DFT results

DFT-LDA predicts that GaBNAs in P-6m2 (remark: without LO-TO splitting) has a highest-frequency Γ mode without LO–TO splitting of 918 1/cm.
DFT-LDA predicts that Heusler HfPd$_2$Al (at 4 gigapascals) (remark: without LO-TO splitting) has a highest-frequency Γ mode without LO–TO splitting of 255 1/cm.
GGA-PBEsol gives B2 RuAl in Pm-3m (at 6 GPa) (remark: without LO-TO splitting) a highest-frequency Γ mode without LO–TO splitting of 339 1/cm.
GGA-PBEsol gives full-Heusler NbFe2Al in Fm-3m (remark: without LO-TO splitting) a highest-frequency Γ mode without LO–TO splitting of 346 1/cm.